At the PBEsol level, substitutional chromium on the manganese site (CrMn) (next to 4 Fe, 4 Mn and 4 Ni) in Mn3Fe3PtNi (P4mm, tetragonal) (1 out of 12) (remark: doubtful) shows a substitution energy of 0.07 eV.
At the r2SCAN+D3(BJ) level, substitutional phosphorus on the oxygen site (PO) (site 2 of 3) in Ru2O5 (C2/c, monoclinic) (1 out of 20) shows a substitution energy of -0.38 eV.
At the SevenNet-l3i5 (machine-learned potential) level, Sr substituting for Ca in Ca2RhPt3Si4 (C222) (1 in 6) shows a substitution energy of 0.27 eV.
At the PBEsol+D3(BJ) level, substitutional bismuth on the selenium site (BiSe) in Hg3Se2Cl2 (I2_13, cubic) (1 out of 8) (remark: doubtful: it includes the strain energy of another functional's geometry) shows a substitution energy of 1.86 eV.
According to r²SCAN, a K dopant on a Ti site in TiO2-II (1 out of 8) (remark: doubtful: the cell isn't fully relaxed) has a substitution energy of 11.62 eV.
At the HSE06 level, substitutional tungsten on the tantalum site (WTa) in L12 TaCo3 (Pm-3m, cubic) (1 out of 8) shows a substitution energy of 1.29 eV.
According to r²SCAN, substitutional arsenic on the carbon site (AsC) (next to 3 Nb and 1 Si) in NbMo2SiC4 (P3m1, trigonal) (1 out of 16) has a substitution energy of 1.10 eV.
At the r²SCAN level, substitutional indium on the silicon site (InSi) in PtNiSi (P4/nmm, tetragonal) (1 out of 8) shows a substitution energy of 1.58 eV.
According to vdW-DF3-opt1, Na substituting for Zr in 1T-ZrTe2 (P-3m1) (1 in 9) has a substitution energy of 2.65 eV.
At the optB86b-vdW level, Hf substituting for Sn in TiSnSe4 (P-1) (1 in 4) (remark: doubtful: it includes the strain energy of another functional's geometry) shows a substitution energy of -3.07 eV.
At the PET-OMat-S (machine-learned potential) level, Cd substituting for Ag (site 2 of 2) in PtAgO2 (P2/m) (1 in 6) shows a substitution energy of -0.74 eV.
According to r2SCAN+rVV10, substitutional nickel on the rhodium site (NiRh) in IrRhZnAl (F-43m, cubic) (1 out of 8) (remark: doubtful) has a substitution energy of 0.63 eV.
According to r²SCAN, substitutional indium on the tin site (InSn) (site 1 of 2) in ordered Mg0.5Zn0.5SnAs2 (I-4, tetragonal) (1 out of 10) has a substitution energy of 0.29 eV.
According to BEEF-vdW, substitutional chlorine on the bromine site (ClBr) in H6AlO4Br (C2/c, monoclinic) (1 out of 4) (remark: doubtful: it includes the strain energy of another functional's geometry) has a substitution energy of -0.30 eV.
According to HSE06, substitutional niobium on the silicon site (NbSi) (site 2 of 5) in 15R-SiC (1 out of 20) (remark: doubtful: it includes the strain energy of another functional's geometry) has a substitution energy of 3.64 eV.
At the HSE06 level, substitutional sulfur on the antimony site (SSb) (site 3 of 3) in In6AsSb5 (P-1, triclinic) (1 out of 10) shows a substitution energy of -0.96 eV.